| Compound | Symmetry | System | Theory | Remark | Result |
|---|---|---|---|---|---|
| MgZn3V2O8 | R-3m | - | MACE-MPA-0 (machine-learned potential) | - | Voigt–Reuss–Hill shear modulus 51.05 GPa; aggregate Young's modulus Y (VRH) 137.9 GPa; highest zone-center phonon frequency of the computed cell 704.6 1/cm; E_mix (ref. Mg2VO4 and Zn2VO4, both Fd-3m) -1.877 meV per atom; Poisson's ratio νH in the Hill approximation 0.351; polycrystalline longitudinal sound velocity 6.771 km/s |
| CoPt3 | Pm-3m | Hf-for-Pt substitution (HfPt), on 1 of 24 sublattice sites | HSE06 | doubtful | total magnetic moment per cell 23.75 μB |
| Ca2AgCu3Sn4 | C222 | Y substituting for Ca, 1 in 6 | r²SCAN | - | substitution energy -0.30 eV |
| BaCu2Al(010) slab | Pmmn | slab thickness = 3.5 Å | GGA-PBEsol | - | surface energy per unit area 1.05 J/m2 |
| Hf5Mo5Ge6 | P321 | neutral Mo-site vacancy (VMo) (13-fold site), relative to the pure elements, supercell of 32 atoms | GGA-PBEsol | - | formation enthalpy 1.38 eV |
| Ni3Fe | P4/nmm | Pd substituting for Ni (site 1 of 3), 16.7% Pd | AM05 | - | electronic density of states near the Fermi level (within about 0.4 eV) 1.350 states/eV per atom; spin polarization near the Fermi level -49.37 %; total magnetic moment per cell 8.478 μB; maximum site-projected spin moment 2.522 μB |
| MgLaYAl | F-43m | - | HSE06 | - | electronic density of states near the Fermi level (within about 0.2 eV) 0.452 states/eV per atom; average vF 4.263 10⁵ m/s |
| SrLa2Cu6 | - | (10-10)-oriented slab, approximately 13 Å in thickness, {11-20}-oriented in the parent hexagonal frame, lithium in place of the outermost copper | GGA-PBEsol | - | workfunction 3.36 eV |
| BaAl2Si2 | I4/mmm | neutral Si vacancy, 25-atom cell, from the pure elements | LDA | doubtful: it includes the strain energy of another functional's geometry | formation enthalpy 1.17 eV |
| ScGa5Al2N8 | Cm | neutral N-site vacancy (VN) (site 4 of 8), calculated in a cell of 32 atoms | r²SCAN | - | mean radial shift ⟨Δr⟩ of the defect's first neighbours (negative if inward) -0.022 angstrom; max. displacement of host atoms 0.149 angstrom |
| ordered Sn0.5Ge0.5Te(100) slab | Fdd2 | slab thickness = 15.1 Å | HSE06 | - | calculated minimum direct band gap 0.617 eV |
| CuPd6AuSn4(10-10) slab | P-3m1 | slab thickness = 7.8 Å | HSEsol | doubtful: it includes the strain energy of another functional's geometry | surface energy per unit area 1.33 J/m2 |